Computed values

At the DFT-HSE06 level, AlB2-type hafnium diboride (+3% axial strain in the [11-20] direction) (remark: without LO-TO splitting) shows a highest phonon wavenumber at q = 0 (without LO–TO splitting) of 822 cm-1.

At the SevenNet-l3i5 (machine-learned potential) level, cubic Mn2RuSn in F-43m, No. 216 (remark: without LO-TO splitting) shows a highest phonon wavenumber at q = 0 (without LO–TO splitting) of 210 cm-1.

At the rev-vdW-DF2 level, ZrS3 in P21/m (+2.25% uniaxial strain along [100], other dimensions held) (remark: without LO-TO splitting) shows a highest phonon wavenumber at q = 0 (without LO–TO splitting) of 506 cm-1. As measured, unstrained ZrS3 (P21/m) has a highest zone-centre phonon of 529 cm⁻¹ (298 K, Ag mode, Raman).

At the DFT-HSE06 level, MgZrZn in P4/nmm (+3.6% biaxial strain in the (001) plane, other dimensions held) (remark: without LO-TO splitting) shows a highest phonon wavenumber at q = 0 (without LO–TO splitting) of 202 cm-1.

At the MACE-MPA-0 (machine-learned potential) level, the scandium zinc oxide Sc3ZnO in P63/m, No. 176 (remark: without LO-TO splitting) shows a highest phonon wavenumber at q = 0 (without LO–TO splitting) of 572 cm-1.

According to DFT-r2SCAN, Al6As5Sb in C222, No. 21 (pressurized to 1 GPa) (remark: without LO-TO splitting) has a highest phonon wavenumber at q = 0 (without LO–TO splitting) of 391 cm-1.

At the HISS level, the Sc-Ir-Ga compound ScIrGa2 in Cmcm, No. 63 (pressurized to 4.5 GPa) (remark: without LO-TO splitting) shows a highest phonon wavenumber at q = 0 (without LO–TO splitting) of 253 cm-1.

At the rVV10 level, Ti2PtS4Se2 in C2/m, No. 12 (remark: without LO-TO splitting) shows a highest phonon wavenumber at q = 0 (without LO–TO splitting) of 343 cm-1.

At the DFT-PBEsol level, In2GaN2As in P3m1, No. 156 (+3% shear deformation between [1-100] and [11-20]) (remark: without LO-TO splitting) shows a highest phonon wavenumber at q = 0 (without LO–TO splitting) of 582 cm-1.

According to DFT-r2SCAN, the Mn-Co-In compound Mn2CoIn in F-43m, No. 216 (remark: not the ground state; without LO-TO splitting) has a highest phonon wavenumber at q = 0 (without LO–TO splitting) of 248 cm-1.

At the MACE-MPA-0 (machine-learned potential) level, Lu2AsBi in R-3m, No. 166 (using the La2AsBi cell parameters) (remark: without LO-TO splitting) shows a highest phonon wavenumber at q = 0 (without LO–TO splitting) of 120 cm-1.

According to SevenNet-0 (machine-learned potential), Ta4FeCo in I422 (+4.5% shear strain between [110] and [001]) (remark: without LO-TO splitting) has a highest phonon wavenumber at q = 0 (without LO–TO splitting) of 238 cm-1.

According to DFT-r2SCAN, W2MoGeC4 in P3m1 (+0.5% biaxial strain in the (11-20) plane) (remark: without LO-TO splitting) has a highest phonon wavenumber at q = 0 (without LO–TO splitting) of 717 cm-1.

According to PET-OMAD-S (machine-learned potential), Pb3Sn2SeTe4 in I4mm, No. 107 (-1.2% axial strain in the [100] direction) (remark: without LO-TO splitting) has a highest phonon wavenumber at q = 0 (without LO–TO splitting) of 113 cm-1.

According to SevenNet-0+D3(BJ) (machine-learned potential), CaTaNO2 in P4mm, No. 99 (remark: doubtful: it relaxed to a cell whose proportions differ from the given one's by over 8%; without LO-TO splitting) has a highest phonon wavenumber at q = 0 (without LO–TO splitting) of 727 cm-1.

According to PET-OMAD-S (machine-learned potential), the lanthanum zirconium nitride La3Zr2N4 in P-3m1, No. 164 (remark: without LO-TO splitting) has a highest phonon wavenumber at q = 0 (without LO–TO splitting) of 496 cm-1.

At the DFT-PBEsol level, B2Al2NP3 in C2 (remark: without LO-TO splitting) shows a highest phonon wavenumber at q = 0 (without LO–TO splitting) of 826 cm-1.

At the PET-MAD-S 1.6 (machine-learned potential) level, GaBAsSb in P3m1, No. 156 (remark: without LO-TO splitting) shows a highest phonon wavenumber at q = 0 (without LO–TO splitting) of 644 cm-1.

According to DFT-r2SCAN, the magnesium platinum arsenide Mg2Pt3As in R-3m, No. 166 (remark: without LO-TO splitting) has a highest phonon wavenumber at q = 0 (without LO–TO splitting) of 283 cm-1.

At the DFT (LDA) level, In3Al2P2Sb3 in R3m, No. 160 (remark: without LO-TO splitting) shows a highest phonon wavenumber at q = 0 (without LO–TO splitting) of 340 cm-1.

At the PET-OMat-S (machine-learned potential) level, TaCoRh in C2/m (-1.5% biaxial strain in the (001) plane, other dimensions held) (remark: without LO-TO splitting) shows a highest phonon wavenumber at q = 0 (without LO–TO splitting) of 251 cm-1.

At the rVV10 level, HfZrSe2Te2 in Cm, No. 8 ((100) plane strained biaxially by +1.5%) (remark: without LO-TO splitting) shows a highest phonon wavenumber at q = 0 (without LO–TO splitting) of 207 cm-1.

According to DFT-r2SCAN, the Au-In compound Au3In in Pmmn, No. 59 (-3% axial strain in the [001] direction) (remark: without LO-TO splitting) has a highest phonon wavenumber at q = 0 (without LO–TO splitting) of 151 cm-1.

At the HSE06+D3(BJ) level, In2Ga2SSe3 in Pm, No. 6 ((001) plane strained biaxially by -1%) (remark: without LO-TO splitting) shows a highest phonon wavenumber at q = 0 (without LO–TO splitting) of 320 cm-1.